LAK on r2SCAN geometries run on amorphous oxide of Ga and Zn in the atomic ratio 2:1, O atom (bonded to 2 Ga and 1 Zn; 3.64 Å from the defect) at an O vacancy holding two H (charge +2; as one H on metal and a hydroxyl; the missing O was bonded to 2 Ga and 1 Zn; nearest metals Ga at 1.7 Å, Zn at 2.0 Å, Ga at 2.5 Å, Zn at 2.9 Å and Ga at 3.1 Å) (remark: such values missed their lab check; a learned potential made the glass; includes a lasting rearrangement of the glass) finished: quadrupole coupling C_Q of ¹⁷O = 5.23 MHz
ωB97M-V/C-PCM//B3LYP-D4 with no outer waters run on [Ge(OH)₆]²⁻ + C₆H₅NO₂ ⇌ [Ge(C₆H₄NO₂)(OH)₅]²⁻ + H₂O in water, ligand, in any protonation state: picolinate (remark: not checked against measurements, and ωB97M-V/SMD's mean absolute error on binding constants is 9.3 log units) finished: log10 of the equilibrium constant at 25 °C = 9.7
ωB97M-V/SMD//B3LYP-D4 run on OH⁻-induced Si–Si bond breaking in water at a SiH-Si vertex of the H-passivated Si10 cage mimicking Si(111), 3 extra explicit H2O, [etchant] = 1 M, associative pathway (remark: this method missed its lab check; no saddle was found, so a constrained structure stands in for it; in ωB97M-V/SMD it lies below a neighboring minimum, so is no barrier from that side) finished: Gibbs energy of the second transition state relative to the separated reactants (Si-Si breaks, 25 °C) = 23.1 kJ/mol
HSE06 ΔSCF on r2SCAN+rVV10 geometries run on bare AlN(10-10), C atom (bonded to 3 H and C; 2.4 Å above the adsorbate-free surface's top heavy atom; one of 2 alike) of intact adsorbed AlEt3, coverage 1.08 per nm² (remark: not checked against measurements; partly dissociated, with a bond stretched by over 18%; at best metastable, as a reacted form is lower) finished: core-level C 1s binding-energy shift (relative to C bonded to 3 H and C in gaseous AlEt3) = -0.49 eV
rev-vdW-DF2 run on clean ZrN(100), ordered monolayer of the phosphonic acid C6H7O3P (R-PO(OH)2 → RPO3H* + ½ H2, R = phenyl), molecules packed at 3.82 per nm², 2 to a cell (remark: not checked against measurements) finished: reaction energy per molecule (from the uncoated surface and the gas, negative if favourable) = -4.16 eV, reaction energy per area (from the uncoated surface and the gas, negative if favourable) = -15.9 eV/nm², work function of the uncoated surface = 2.73 eV
LAK on r2SCAN+rVV10 geometries run on 2H-WSe₂:Sb (P63/mmc, [Sb] = 6.7×10²⁰ cm⁻³, 2.08% of Se sites), layered bulk, neutral dopants in a periodic supercell, undoped r2SCAN+rVV10 lattice parameters, without SOC (remark: not checked against measurements) finished: band velocity relative to the undoped band's (corrected for the array's band folding, at the Fermi surface) = 0.91, spectral weight kept by the unfolded band (at the Fermi surface) = 77 %, share of the band on Sb (at the Fermi surface) = 6.9 %, share of the band on the replaced atom before doping (at the Fermi surface) = 0.5 %
rev-vdW-DF2//r2SCAN+rVV10 run on (110)-oriented germanium in which every top surface atom carries one H atom, etch step (*Ge)(*GeH)2GeI + HI(g) → (*GeH)2GeI2 + *GeH (HI breaking the Ge-Ge back bond), computational cell spanning 1.36 nm² in the surface plane (remark: not checked against measurements; other bonds change too) finished: reaction energy (from the separated reactants to the product) = -0.30 eV
HSE06 on r2SCAN geometries run on a-InGaZnO (In:Ga:Zn = 1:4:1), O atom (bonded to 2 Ga and 1 Zn; 2.70 Å from the defect) at interstitial H (charge -1; as a hydroxyl; nearest metals Zn at 2.4 Å, Ga at 2.4 Å, Ga at 2.4 Å, Ga at 2.5 Å and Ga at 2.7 Å) (remark: such values missed their lab check; a learned potential made the glass; metals trap two of the electrons, and in HSE06 such forms are almost never as stable as charge +1; includes a lasting rearrangement of the glass) finished: quadrupole coupling C_Q of ¹⁷O = 5.56 MHz
rev-vdW-DF2 run on the reaction Rh(CH2CHCH2)* → Rh* + CH2CHCH2* on Al/Rh-terminated RhAl(110) precovered with 3.0 Cl per nm², 1.01 nm² cell (remark: this method missed its lab check on clean surfaces' barriers; the layer rearranges into a higher form than its reference, and a lower one may exist; DFT didn't follow the whole path) finished: activation barrier from the adsorbed reactant = 1.04 eV
PBE0-D3(BJ) on r2SCAN+rVV10 geometries run on SrTiO₃ (amorphous), reaction Sr-O + NH3 → Sr-NH2 + H-O of one molecule with one Sr-O bond, for cleavage of one typical Sr–O bond of length 2.5 Å, Sr center bound to 8 O, departing O bound to 1 Ti and 3 Sr, angles at O of 94°, 106° and 114° to the bond (remark: a learned potential made the glass) finished: calculated gap of the cell at Γ (before the molecule comes) = 5.65 eV, calculated gap of the cell at Γ (with the molecule beside it, before it reacts) = 5.55 eV, calculated gap of the cell at Γ (at the transition state) = 4.64 eV, calculated gap of the cell at Γ (in the product) = 4.61 eV
rev-vdW-DF2 run on single In_Si defect in the first atomic layer of Ti₅Si₃(0001) (Si/Ti termination), In moves off-site on relaxation finished: height of In above the clean surface's top atoms = 0.80 Å, displacement of In from the lattice site = 0.82 Å, distance from In to the nearest Ti = 2.85 Å, Bader charge of In = -0.65 e, largest displacement of a host atom = 0.32 Å
RPBE on r2SCAN geometries run on MoC (P-6m2), dissolved V, rich limits set by the pure elements or spontaneous vacancies, ignoring other compounds (remark: not checked against measurements) finished: equilibrium activation energy of diffusion as an interstitial, from its most stable site (Mo-rich) = 7.88 eV, equilibrium activation energy of diffusion as an interstitial, from its most stable site (C-rich) = 8.25 eV
detailed balance with unit sticking on RPBE//rev-vdW-DF2 run on Co(Me-amd)2 adsorbed on Co/Si-terminated CoSi(100), Me-amd: N,N'-dimethylacetamidinate (remark: the same calculation in rev-vdW-DF2 missed its lab check on binding energies) finished: log10 of the desorption rate constant in s⁻¹ (200 °C) = -1.4, log10 of the desorption rate constant in s⁻¹ (300 °C) = 2.9
HSE06 hybrid DFT run on 4H-SiC, Cl_C–Al_Si pair, charge-state-specific ground-state geometry (remark: its two charges lie on unlike sites or axes; not checked against measurements) finished: transition level above valence band (+2/+1) = 2.14 eV, pressure coefficient of the transition level's height above the valence band (+2/+1) = 8 meV/GPa, pressure coefficient of the transition level's depth below the conduction band (+2/+1) = -6 meV/GPa
DD-PBE0 on HSE06 geometries run on bixbyite In₂O₃, Zn_In–Si_In pair, charge +1, spin 1/2, on the In site with 6 O at a mean 2.19 Å and the In site with 6 O at a mean 2.19 Å, about C1 symmetry, nucleus: In with 5 O at 2.09 to 2.19 Å, 4.31 Å from the atom with the most spin (remark: a lower, rearranged state exists) finished: quadrupole coupling eQVzz/h of ¹¹⁵In = 284 MHz, net spin on the atom (in its Voronoi cell) = -0.001 electrons
r2SCAN+rVV10 run on MoF₆ on the clean wurtzite ZnO(101̄0) surface, coverage 0.75 per nm², reacted: split into MoOF5 (with O from the surface, on Zn) and F (on Zn), 1 Mo-F bond opened (remark: not checked against measurements; other products may be lower) finished: reactive adsorption energy from the gas (negative if exothermic) = -2.94 eV
r2SCAN meta-GGA run on a-InGaZnO (In:Ga:Zn = 4:2:3), In atom (neighbours O at 2.07, 2.12, 2.19, 2.26 and 2.37 Å; H at 2.06 Å; nearest metal Ga at 3.16 Å; 2.06 Å from the defect) at an O vacancy with one H 2.8 Å away (charge 0; as H on metal; the missing O was bonded to 2 In and 1 Ga; the metals nearest to the vacant site are Ga at 1.8 Å, Ga at 2.3 Å, In at 2.4 Å, Zn at 2.5 Å and In at 2.9 Å) (remark: a learned potential made the glass; it may ionize in a larger cell; this form is never the stable one in HSE06) finished: net s spin on the atom (in its PAW sphere) = 0.004 electrons, net p spin on the atom (in its PAW sphere) = 0.007 electrons, net d spin on the atom (in its PAW sphere) = 0.005 electrons
DFT (PBEsol) run on Rh (Fm3̄m, cubic), ledge along [11̄0] on the (110)-oriented surface, 11-fold coordinated Rh atom (neighbors within 3.20 Å) on the stepped (3 3 1̄) surface with 5.7 Å wide terraces and unreconstructed single-layer steps finished: outward displacement from the bulk site (normal to the vicinal surface) = 0.03 Å, mean change in its bond lengths from the bulk = -0.3 %, centre of its occupied d states (relative to the Fermi level) = -2.96 eV
r2SCAN on HSE06 geometries run on monoclinic ZrO₂, La_Zr–La_Zr pair, charge -1, spin 1/2, about C1 symmetry, nucleus: O with 3 Zr at 2.06 to 2.15 Å, 2.56 Å from the atom with the most spin (remark: this charge is never the stable one; the sign means little, as η is near 1) finished: quadrupole coupling eQVzz/h of ¹⁷O = 1.18 MHz
r2SCAN with semicore states run on amorphous In-Ga oxide (In:Ga = 1:2), O atom (bonded to 1 In and 2 Ga at 1.83 to 2.05 Å), defect-free, quenched sample 6 (remark: such values missed their lab check; a learned potential made the glass) finished: quadrupole coupling C_Q of ¹⁷O = 5.70 MHz
r2SCAN+rVV10 run on vacuum-separated HfO₂ (100) slab containing 8 cation planes and constructed from the tetragonal structure (space group P42/nmc), indices for (a, b, c) = (3.6, 3.6, 5.2) Å, 4 H₂O(ads) per 37 Å² on each side (remark: not checked against measurements; it may have no barrier to the lower form; some molecules are loosely bound and turn easily; sensitive to the arrangement of H; only metastable) finished: magnitude of the difference between its faces' vacuum levels = 0.05 eV
optB86b-vdW run on an antiparallel bilayer of Bi2SeTe2 in AbCaB CbAcB stacking, sites lettered from the bottom, anions in capitals (remark: not checked against measurements; sensitive to the choice of valence shells) finished: interlayer spacing between the facing atomic planes = 2.996 Å
r2SCAN-D4//ωB97X-D3(BJ) run on gas-phase dipolar dissociation BCl₂(NC₄H₈) + e⁻ → BCl₂⁻ + NC₄H₈⁺ (rearranged) + e⁻, ligand: pyrrolidino (remark: not checked against measurements) finished: thermochemical threshold energy at 0 K = 9.29 eV
PBE0-D3(BJ)/SMD//B3LYP-D4 run on H₃PO₄-assisted Si(NH₂)₃-NHSiH₃ + H2O reaction (aqueous Si–N cleavage, silicon nitride cluster model), 3 extra explicit H2O, [etchant] = 1 M, associative pathway (remark: this method missed its lab check) finished: Gibbs energy of the fourth transition state relative to the separated reactants (H transfer, 25 °C) = -36.2 kJ/mol, Gibbs energy of the fourth intermediate relative to the separated reactants (adduct, 25 °C) = -45.4 kJ/mol, Gibbs energy of the fifth transition state relative to the separated reactants (Si-N breaks, 25 °C) = -34.2 kJ/mol